We ran r²SCAN+rVV10 on Ag₂InGaTe₄ in I4̄2m and found that its mean on-site interatomic force constant (IFC) for Ag is 57 N/m, its mean on-site interatomic force constant (IFC) for In is 105 N/m, its mean on-site interatomic force constant (IFC) for Ga is 116 N/m and its mean on-site interatomic force constant (IFC) for Te is 113 N/m.
When ordered Ga₀.₅Al₀.₅Te in P6̄m2 is calculated with r²SCAN+rVV10, the mean on-site interatomic force constant (IFC) for Ga is 132 N/m, the mean on-site interatomic force constant (IFC) for Al is 132 N/m and the mean on-site interatomic force constant (IFC) for Te is 111 N/m.
We ran r2SCAN on Co3MnSe4 in P-43m and found that its mean on-site interatomic force constant (IFC) for Co is 120 N/m, its mean on-site interatomic force constant (IFC) for Mn is 148 N/m and its mean on-site interatomic force constant (IFC) for Se is 128 N/m.
When In3AlO6 in R-3 is calculated with r2SCAN, the mean on-site interatomic force constant (IFC) for In is 275 N/m, the mean on-site interatomic force constant (IFC) for Al is 275 N/m and the mean on-site interatomic force constant (IFC) for O is 210 N/m.
When (CH₆N₃)(BF₄) in R3m is calculated with r²SCAN+rVV10, the mean on-site interatomic force constant (IFC) for C is 1002 N/m, the mean on-site interatomic force constant (IFC) for H is 276 N/m, the mean on-site interatomic force constant (IFC) for B is 596 N/m, the mean on-site interatomic force constant (IFC) for N is 905 N/m and the mean on-site interatomic force constant (IFC) for F is 220 N/m.
We ran r2SCAN on K₂CdCr₂O₈·2H₂O in P1̄ and found that its mean on-site interatomic force constant (IFC) for K is 42 N/m, its mean on-site interatomic force constant (IFC) for Cd is 142 N/m, its mean on-site interatomic force constant (IFC) for Cr is 1005 N/m, its mean on-site interatomic force constant (IFC) for O is 316 N/m and its mean on-site interatomic force constant (IFC) for H is 245 N/m.
We ran r²SCAN+U on CsBa₂Cr₂F₁₁ in I4/mmm and found that its mean on-site interatomic force constant (IFC) for Cs is 27 N/m, its mean on-site interatomic force constant (IFC) for Ba is 95 N/m, its mean on-site interatomic force constant (IFC) for Cr is 481 N/m and its mean on-site interatomic force constant (IFC) for F is 116 N/m.
When SrNi₂TeO₆ in R3 is calculated with r²SCAN+U, the mean on-site interatomic force constant (IFC) for Sr is 153 N/m, the mean on-site interatomic force constant (IFC) for Ni is 160 N/m, the mean on-site interatomic force constant (IFC) for Te is 715 N/m and the mean on-site interatomic force constant (IFC) for O is 211 N/m.
We ran r²SCAN+U on CuNi₃O₄ in Cmmm and found that its mean on-site interatomic force constant (IFC) for Cu is 193 N/m, its mean on-site interatomic force constant (IFC) for Ni is 201 N/m and its mean on-site interatomic force constant (IFC) for O is 166 N/m.
When La(H2PO2)3 in P-1 is calculated with r2SCAN, the mean on-site interatomic force constant (IFC) for La is 197 N/m, the mean on-site interatomic force constant (IFC) for H is 151 N/m, the mean on-site interatomic force constant (IFC) for P is 896 N/m and the mean on-site interatomic force constant (IFC) for O is 327 N/m.
When K₃Pt₂O₄ in Cmcm is calculated with r2SCAN, the mean on-site interatomic force constant (IFC) for K is 43 N/m, the mean on-site interatomic force constant (IFC) for Pt is 419 N/m and the mean on-site interatomic force constant (IFC) for O is 179 N/m.
When TlBe₂(BO₃)F₂ in R32 is calculated with r2SCAN, the mean on-site interatomic force constant (IFC) for Tl is 29 N/m, the mean on-site interatomic force constant (IFC) for Be is 284 N/m, the mean on-site interatomic force constant (IFC) for B is 682 N/m, the mean on-site interatomic force constant (IFC) for O is 421 N/m and the mean on-site interatomic force constant (IFC) for F is 114 N/m.